First-principles data

When HfVF6 [Fm-3m] is calculated with PBEsol+SOC, the largest local magnetic moment (spin contribution) is 2.628 μB and the maximum magnitude of the site-projected orbital moment is 0.055 μB.